First-principles data

compound	system	method	remark	result
a-GaZnO (Ga:Zn = 5:1)	Ga atom (bonded to 4 O; 2.82 Å from the defect) at interstitial H (charge -1; as H on metal; nearest metals Zn at 1.6 Å, Ga at 1.8 Å, Ga at 2.7 Å, Ga at 2.8 Å and Ga at 2.8 Å)	LAK on r2SCAN geometries	such values missed their lab check; a learned potential made the glass; usually not the lowest form at this charge	quadrupole coupling C_Q of ⁷¹Ga 11.0 MHz
Ga₂O₃ in the amorphous state	Ga atom (bonded to 6 O at 1.91 to 2.20 Å), quenched structure 5, no defects	HSE06 on r2SCAN geometries	such values missed their lab check; a learned potential made the glass	quadrupole coupling C_Q of ⁷¹Ga -17.4 MHz
amorphous InGaZnO_x (In/Ga/Zn molar ratio 1/2/1)	Ga atom (bonded to 4 O; 3.84 Å from the defect) at interstitial H (charge +1; as a hydroxyl; nearest metals Zn at 2.4 Å, Ga at 2.5 Å, In at 2.7 Å, Zn at 2.8 Å and Zn at 2.9 Å)	HSE06 on r2SCAN geometries	such values missed their lab check; a learned potential made the glass	quadrupole coupling C_Q of ⁷¹Ga 19.9 MHz
a-GaZnO (Ga:Zn = 2:1)	Ga atom (neighbours O at 1.86, 1.87, 1.90 and 1.91 Å; nearest metal Ga at 2.87 Å; 2.28 Å from the defect) at an O vacancy (charge +2; the missing O was bonded to 2 Ga and 1 Zn; nearest metals Ga at 2.0 Å, Ga at 2.3 Å, Zn at 2.5 Å, Ga at 3.1 Å and Ga at 3.4 Å)	LAK on r2SCAN geometries	such values missed their lab check; a learned potential made the glass; includes a lasting rearrangement of the glass	quadrupole coupling C_Q of ⁷¹Ga -18.8 MHz; field-gradient asymmetry η 0.60
amorphous In-Ga-Zn oxide (In:Ga:Zn = 1:4:1)	Ga atom (bonded to 4 O; 3.75 Å from the defect) at an O vacancy holding two H (charge +2; as one H on metal and a hydroxyl; the missing O was bonded to 1 In, 1 Ga and 1 Zn; nearest metals Ga at 2.0 Å, In at 2.2 Å, Zn at 2.2 Å, Ga at 3.2 Å and Ga at 3.8 Å)	HSE06 on r2SCAN geometries	such values missed their lab check; a learned potential made the glass	quadrupole coupling C_Q of ⁷¹Ga -12.0 MHz
a-InGaO (In:Ga = 1:5)	Ga atom (bonded to 5 O; 2.97 Å from the defect) at interstitial H (charge +1; as a hydroxyl; nearest metals Ga at 2.3 Å, Ga at 2.5 Å, Ga at 2.6 Å, Ga at 3.0 Å and Ga at 3.2 Å)	LAK on r2SCAN geometries	such values missed their lab check; a learned potential made the glass	quadrupole coupling C_Q of ⁷¹Ga -5.7 MHz
a-GaZnO (Ga:Zn = 1:1)	Ga atom (bonded to 5 O; to 4 O without the defect; 3.37 Å from the defect) at an O vacancy (charge +2; the missing O was bonded to 2 Ga and 1 Zn; nearest metals Zn at 1.5 Å, Ga at 2.1 Å, Ga at 2.9 Å, Zn at 3.1 Å and Ga at 3.3 Å)	LAK on r2SCAN geometries	such values missed their lab check; a learned potential made the glass; includes a lasting rearrangement of the glass	quadrupole coupling C_Q of ⁷¹Ga 19.7 MHz